{"compound": "Mo(acac)3* → Mo(CH₃C(O)CC(CH₃)O)(acac)2* + H* on Mo(110)", "system": "acac: acetylacetonate", "method": "rev-vdW-DF2", "C-H distance in the transition state (breaking bond) [Å]": 1.50, "magnitude of the transition state's imaginary frequency (rigid slab) [cm-1]": 1002, "net Bader charge on the adsorbate in the transition state [e]": -2.86, "zero-point correction to the forward barrier [eV]": -0.12}
{"compound": "*CHNH₂ → *CNH₂ + *H over Rh(111)", "method": "rev-vdW-DF2", "C-H distance in the transition state (breaking bond) [Å]": 1.30, "magnitude of the transition state's imaginary frequency (rigid slab) [cm-1]": 87, "net Bader charge on the adsorbate in the transition state [e]": -0.06, "zero-point correction to the forward barrier [eV]": -0.14}